| crystal | symmetry | system | theory | remark | result |
|---|---|---|---|---|---|
| amorphous Si3N4 with 4.3 NH2 and 4.3 NH per 100 Å² of surface | - | reaction N-H* + HfI4 → N-HfI3* + HI at a full inhibitor layer of acetic acid (bound by AcOH + NH2* → C2H3O2* + NH3; 4.3 per nm²), lateral cell area 1.16 nm², under 10 Pa of gas | transition-state theory on ωB97M-V//r²SCAN+rVV10 | not checked against measurements; its edge-sharing tetrahedra may be unusually reactive; one patch of a glass that a learned potential made; the slab has a lower form; with estimated vibrations | log10 of the net rate per site in s⁻¹ at 150 °C, ignoring competing reactions -7.0; log10 of the net rate per site in s⁻¹ at 250 °C, ignoring competing reactions -3.2; log10 of the net rate per site in s⁻¹ at 350 °C, ignoring competing reactions -1.9 |
| N3≡Ga• dangling bond near the Si3N4/Al0.25Ga0.75N polar-face interfaces | - | cation-polar (0001) Al0.25Ga0.75N/Si3N4 interface #1, site 0.6 Å into Al0.25Ga0.75N | HSE06 hybrid DFT | one site in one model; a metastable level; this method failed its lab check on Si and SiC | position of the vertical +1 → 0 level above the top of the valence band of Al0.25Ga0.75N 4.10 eV; structural relaxation energy after vertical charging, q = +1 to q = 0 1.21 eV; position of the vertical 0 → +1 level above the top of the valence band of Al0.25Ga0.75N 1.63 eV; structural relaxation energy after vertical charging, q = 0 to q = +1 1.26 eV; 1D configuration coordinate offset ΔQ, charge states +1/0 4.5 amu^½ Å |
| bare molybdenum(110) | - | H2O adsorbed on a full inhibitor layer of trimethoxy(propyl)silane (bound by Si(nPr)(OMe)3 → SiC5H13O2* + CH2O* + ½ H2; 2.0 per nm²), lateral cell area 1.54 nm², under 10 Pa of gas | transition-state theory on rev-vdW-DF2//r²SCAN+rVV10 | r2SCAN+rVV10 missed its lab check on layers' densities and losses | log10 of the fractional coverage of physisorbed or chemisorbed intact molecules in equilibrium with the gas at 250 °C, not counting reactions -8.3 |
| non-crystalline In-Zn oxide of metal composition In:Zn = 1:1 | - | O atom (bonded to 4 In; 2.81 Å from the defect) at interstitial H (charge +1; as a hydroxyl; nearest metals In at 2.6 Å, Zn at 2.6 Å, In at 2.7 Å, In at 2.9 Å and In at 3.0 Å) | LAK on r²SCAN geometries | such values missed their lab check; a learned potential made the glass; includes a lasting rearrangement of the glass | nuclear quadrupole coupling constant C_Q of ¹⁷O 2.87 MHz |
| alpha-MoSi2 | I4/mmm | Ge on Mo's site | RPBE | not checked against measurements | lowest eigenvalue of the elastic dipole tensor (positive for lattice expansion) 8.1 eV; intermediate eigenvalue of the elastic dipole tensor (positive for lattice expansion) 12.9 eV; largest principal value of the elastic dipole tensor (positive for lattice expansion) 12.9 eV |
| bare Cu(111) | - | reaction [C6H6N]* + Hf(MeCp)2Me(OMe) → Me* + [C6H6N]Hf(MeCp)2(OMe) (Hf(MeCp)2Me(OMe) = methoxo(methyl)bis(methylcyclopentadienyl)hafnium) at a full inhibitor layer of aniline (bound by aniline → C6H6N* + ½ H2; 5.4 per nm²), less one molecule per cell,, 1.48 nm² cell | optB88-vdW//r²SCAN+rVV10 | not checked against measurements; a surface atom is drawn up, over an unknown barrier; the separated products may be too high | overall reaction energy, separated reactants to separated products 1.48 eV |
| surface reaction CH2CH_ads → C2H2_ads + H_ads on single-crystal W(110) | - | - | harmonic transition-state theory on optB88-vdW//rev-vdW-DF2 | the same calculation in rev-vdW-DF2 missed its lab check on barriers | decadic logarithm of the forward rate coefficient in s⁻¹ at 200 °C 11.7; decadic logarithm of the forward rate coefficient in s⁻¹ at 300 °C 11.9; decadic logarithm of the forward rate coefficient in s⁻¹ at 400 °C 12.0; 300 °C reverse rate constant per site at unit coverages, log10(k/s⁻¹) 0.4 |
| silicon | - | pair made of a C interstitial and substitutional As, charge 0, spin 1/2, about Cs symmetry, nucleus: Si with 1 C at 1.86 Å and 3 Si at 2.32 to 2.43 Å, 1.86 Å from the atom with the most spin | DD-PBE0 on HSE06 geometries | sensitive to the k-mesh | net spin within the atom's Voronoi cell 0.016 electrons |
| BaNi2Ge2 | I4/mmm | r2SCAN-relaxed structure | GGA-PBEsol | - | Sharvin conductance per unit area through the (001) plane 0.286 ×10¹⁵ S/m²; Sharvin conductance per unit area through the (100) plane 0.660 ×10¹⁵ S/m²; Sharvin conductance per unit area through the (110) plane 0.619 ×10¹⁵ S/m²; Sharvin conductance per unit area through the (101) plane 0.657 ×10¹⁵ S/m²; Sharvin conductance per unit area through the (111) plane 0.621 ×10¹⁵ S/m² |
| reaction CoCp(CO)* → Co(Cp)* + CO* on Co(0001) | - | - | harmonic transition-state theory on r²SCAN+rVV10//rev-vdW-DF2 | the same calculation in rev-vdW-DF2 missed its lab check on barriers; the saddle has no imaginary mode on a rigid slab; the barrier may be far too high, as the path may not begin at the reactant's lowest pose; an earlier saddle may be higher | decadic logarithm of the forward rate coefficient in s⁻¹ at 200 °C 4.8; decadic logarithm of the forward rate coefficient in s⁻¹ at 300 °C 6.2; decadic logarithm of the forward rate coefficient in s⁻¹ at 400 °C 7.2; 300 °C reverse rate constant per site at unit coverages, log10(k/s⁻¹) 6.7 |
| reaction RuF4* → RuF3* + F* on Al-terminated RuAl(100) precovered with 5.6 CH3 per nm² | - | cell cross-section 1.07 nm^2 | optB88-vdW//rev-vdW-DF2 | the same calculation in rev-vdW-DF2 missed its lab check on clean surfaces' barriers; the layer rearranges into a higher form than its reference, and a lower one may exist | reaction barrier measured from the adsorbed reactant 0.67 eV; Ea of the reverse step, with the products adsorbed apart as the reference 1.90 eV; ETS(covered) − ETS(clean), both relative to the gas phase 1.46 eV |
| OH-covered a-SiO2 with 4.1 OH nm⁻² | - | reaction O-SiCl3* + H2O → O-SiCl2(OH)* + HCl (co-reactant's ligand exchange; following O-H* + SiCl4 → O-SiCl3* + HCl; the grafted Si is bonded to one O of the surface), periodic surface cell, 1.45 nm² | ωB97M-V//r²SCAN+rVV10 | not checked against measurements; one patch of a glass that a learned potential made | pre-reaction adsorption energy, negative when bound -0.52 eV; reaction energy ΔE, separated reactants → separated products -0.13 eV; best-site reaction energy including product desorption, from separated reactants to separated products (best of the sites found) -0.29 eV; energy change from separated reactants to products still adsorbed on the surface -0.46 eV; energy required to desorb the gaseous product 0.32 eV |
| an adlayer of atomic Si on Si-terminated tetragonal WSi2(112) | - | 1.24 nm² cell | RPBE//rev-vdW-DF2 | not checked against measurements; the surface itself rearranges; lies above a mixture of thinner and denser layers in rev-vdW-DF2 | adsorbate formation energy averaged over the layer, 9.6 nm⁻², with chemical potentials set by SiH4(g) and H2(g) 0.20 eV |
| gas-phase reaction CoCp(CO) + HOSiH2OSiH2OH → CoH(OSiH2OSiH2OH)Cp(CO) | - | second reactant: a molecular model of a pair of neighbouring silanols; surface modeled: silica | ωB97X-D3(BJ) | - | q(Co) (Hirshfeld, reactant 1) 0.15 e; length of the reacting H–O bond in the second reactant 0.97 Å; H–O Mayer bond order in the second reactant (reacting bond) 0.93 |
| aqueous cleavage of the B-O bond of B(OH)2-OSi(OH)3 (a cluster model of borosilicate glass) by water (helped by F⁻) | - | microsolvated by 3 extra waters, 1 mol/L etchant, associative route | ωB97M-V/SMD//B3LYP-D4 | this method missed its lab check | reactant-complex free energy at 25 °C, referenced to the free reactants 3.9 kJ mol⁻¹; ΔG_TS1 relative to the sum of the isolated reactants (B–O bond making, T = 25 °C) 25.0 kJ mol⁻¹; Gibbs free energy of the first intermediate (adduct) relative to the separated reactants at 25 °C 21.7 kJ mol⁻¹; Gibbs free energy change from the isolated reactants to the second transition state (hydrogen transfer) at 25 °C 31.5 kJ mol⁻¹; relative free energy at 25 °C of the adduct formed as the second intermediate, with the sum of the isolated reactants set to zero 20.7 kJ mol⁻¹; ΔG(TS3, B–O cleavage + H transfer) vs. separated reactants at 25 °C 41.3 kJ mol⁻¹ |
| isolated Se⁰–Cd⁰ atom pair | - | lowest electronic state found, classical scattering, repulsive part of the potential, vs. center-of-mass energy | scalar-relativistic Hartree-Fock | not checked against measurements | momentum-transfer cross section at 100 eV 4.62 Å²; momentum-transfer cross section at 300 eV 2.98 Å²; momentum-transfer cross section at 1000 eV 1.67 Å²; momentum-transfer cross section at 3000 eV 0.871 Å² |
| Ag at the coincidence interface of Cu(111) with N-terminated wurtzite AlN(000-1) | - | one solute atom per 0.72 nm², matched at 13:9 surface cells, rotated by 13.9°, AlN strained by -2.2% and -2.2% | RPBE | the same calculation in r2SCAN missed its lab check; an idealized interface, with no sites tried inside the AlN; the fracture surfaces are metastable; the conductor would break within itself first | Rice-Wang ΔW_sep per solute, solute retained on the cleaved Cu surface (< 0 embrittling) -0.54 eV |
| c-indium oxide | - | Ta at the In position, In site with C2 symmetry, charge state +2, free-carrier scattering neglected, defect concentration 1 × 10²⁰ cm⁻³ | r²SCAN + T-matrix and Boltzmann transport | this method missed its lab check on dopants that give free carriers; the defect's scattering is probably a little low | average phonon-defect scattering rate at 0.5 THz 0.021 ns⁻¹; average phonon-defect scattering rate at 1 THz 0.35 ns⁻¹; average phonon-defect scattering rate at 1.5 THz 2.0 ns⁻¹; average phonon-defect scattering rate at 2 THz 8.2 ns⁻¹; average phonon-defect scattering rate at 3 THz 50 ns⁻¹; average phonon-defect scattering rate at 4 THz 58 ns⁻¹ |
| gallium arsenide | - | Ga-site vacancy, charge 0, spin 3/2, about C3v symmetry, nucleus: Ga with 4 As at 2.45 to 2.46 Å, 6.19 Å from the atom with the most spin, mean of 3 alike | PBEsol on HSE06 geometries | not a gapped ground state in this method | net spin within the atom's Voronoi cell 0.011 electrons |
| wurtzite Al0.67Sc0.33N(0001) film sandwiched between Ti-terminated TiN(111) electrodes under short-circuit conditions | - | 8 cation planes thick, ordered alloy with zigzag chains of the rarer cation, rock-salt TiN strained to fit the film, abrupt single-domain model, with 1 N added for each outermost cation at its top interface, polarized away from the top interface | r²SCAN+rVV10 | not checked against measurements; the electrode is strained by up to 5.6%; an electrode reconstructed; includes any change in the interface's reconstruction | uncorrected E_form relative to the stoichiometric interface, with the nitrogen chemical potential set by N2 at 0 K -1.23 eV per N added |
| a shorted capacitor of tetragonal (P4mm) KNbO3 (001) between Co-ended CoAl(001) electrodes | - | 17 cation planes thick, ending in KO, CsCl-type CoAl strained to fit the film, abrupt single-domain model | LDA on r²SCAN+rVV10 geometries | the same calculation in HSE06 missed its lab check; sensitive to spin; carriers spilled into the film in r2SCAN+rVV10, so barriers and fields reflect a pinned band edge, not the interface | Schottky barrier for electrons ΦBn (P away from the contact) 0.47 eV; Φn (P pointing toward the interface) -0.17 eV; hole Schottky barrier height with polarization pointing away from the interface 1.04 eV; hole SBH at the interface on the head side of the polarization vector 1.69 eV |
| magnesium oxide | - | Au at the Mg position, charge state -1 | GGA-PBEsol | - | Au self-force constant (same in all directions) 6.0 eV/Å² |
| zirconium diboride | P6/mmm | Mo diffusing interstitially | RPBE on r²SCAN geometries | not checked against measurements | migration energy in the (001) plane 1.73 eV; Em (3D) 1.83 eV; relative energy of the true interstitial configuration, referenced to the most stable configuration with the atom on a host site 0.84 eV; migration barrier for purely interstitial diffusion, without occupying a host lattice site 0.89 eV |
| an O vacancy with added N near the interface of amorphous Al2O3 on bixbyite In2O3(001) | - | 4.7 Å into the bixbyite In2O3 from interface 1 | TASK | one site in one model; the same calculation in HSE06 missed its lab check | E(+3/+2) − EV in bixbyite In2O3 0.81 eV; E(+2/0) − EV in bixbyite In2O3 0.66 eV; E(0/-1) − EV in bixbyite In2O3 1.31 eV |
| amorphous AlN | - | reaction Al-N + HBr → Al-Br + H-N of one molecule with one Al-N bond, at one 2.06 Å bond picked as typical, with the attacked Al bonded to 4 N, and the leaving N to 5 Al at angles of 90°, 96°, 110° and 154° to the bond, before the molecule comes | r²SCAN+rVV10 | a learned potential made the glass | net Bader charge of the aluminum atom under attack 2.39 e; AIM charge on the departing nitrogen atom -2.44 e |
| oxygen vacancy near the a-HfO2/a-SiO2 interface | - | 2.7 Å into the amorphous HfO2 from interface 1, total charge 0, reaction: the O vacancy + H2 → 2 H on its cations | r²SCAN + transition-state theory with a kT/h prefactor | one path at one site in one model; not checked against measurements | log10 kr (s⁻¹, ZPE-corrected, T = 125 °C) -19.9; log10 kr (s⁻¹, ZPE-corrected, T = 400 °C) -6.3 |
| surface step MoCl4* + SiCl3* → MoCl3* + SiCl4* on the silicon-terminated (110) face of Mo3Si | - | - | harmonic transition-state theory on optB88-vdW//rev-vdW-DF2 | the same calculation in rev-vdW-DF2 missed its lab check on barriers; further bonds break past the saddle | log10 of the forward rate constant in site⁻¹ s⁻¹ at 200 °C and unit coverages 1.5; log10 of the forward rate constant in site⁻¹ s⁻¹ at 300 °C and unit coverages 3.5; log10 of the forward rate constant in site⁻¹ s⁻¹ at 400 °C and unit coverages 4.9; 300 °C reverse rate constant per site at unit coverages, log10(k/s⁻¹) 9.1 |
| 4H-silicon carbide | - | pair made of a C-site vacancy and O at the C position, 4H polytype, charge +2, on the C site with 4 Si at 1.89 Å and the C site with 4 Si at 1.88 to 1.90 Å, atom: C with 4 Si at 1.85 to 1.92 Å, 3.0 Å from the defect | r²SCAN ΔSCF | such values missed their lab check | C 1s binding energy shift with respect to the corresponding site in the pristine bulk 1.06 eV; C 1s binding energy minus its site-averaged value in the defect-free lattice 1.03 eV; initial-state term of ΔEB(C 1s) (defective minus perfect crystal, same site) 1.15 eV; ΔEB(C 1s) due to final-state effects (vs. the same site in the pristine host) -0.09 eV |
| the reaction SiH2Cl2* → SiHCl2* + H* on Si-terminated PtSi(011) (axes b < a < c) | - | - | RPBE//rev-vdW-DF2 | the reactant is unbound in this method, so this means little | reaction barrier measured from the adsorbed reactant 0.34 eV |
| BiF3 → BiF2 + F (gas phase) | - | - | CCSD(T)//ωB97X-D3(BJ) | not checked against measurements | bond dissociation energy D_0 4.47 eV |
| initially clean Ni(110) after adsorption of 17.7 H atoms per nm² | - | 0.68 nm^2 surface supercell | r²SCAN+rVV10 | its electronic state is in doubt | mean Bader charge before modification of surface Ni bonded to 1 H of the added atoms -0.03 e; average Bader charge on surface Ni atoms with 1 added H, after surface modification 0.09 e; average backbond length to Ni before the modification for surface Ni bound to 1 of the added H (intact backbonds only) 2.443 Å; mean Ni–Ni back-bond length after modification, intact back bonds of surface Ni bonded to 1 added H 2.456 Å |
| aqueous-phase F⁻ attack that cleaves the Si–N bond of the SiN_x model cluster Si(NH2)F2-N(SiH3)2 | - | microsolvated by 3 extra waters, 1 mol/L etchant, associative route | ωB97M-V/SMD//B3LYP-D4 | this method missed its lab check | reactant-complex free energy at 25 °C, referenced to the free reactants 26.4 kJ mol⁻¹; ΔG_TS1 relative to the sum of the isolated reactants (Si–F bond making, T = 25 °C) 43.4 kJ mol⁻¹; Gibbs free energy of the first intermediate (adduct) relative to the separated reactants at 25 °C -13.7 kJ mol⁻¹; ΔG‡ of TS2 measured from the separated reactants at 25 °C (Si–O formation with 2 H transfers) 44.4 kJ mol⁻¹; relative free energy at 25 °C of the adduct formed as the second intermediate, with the sum of the isolated reactants set to zero -40.8 kJ mol⁻¹; G(INT3, adduct) − G(separated reactants) at 25 °C 24.5 kJ mol⁻¹ |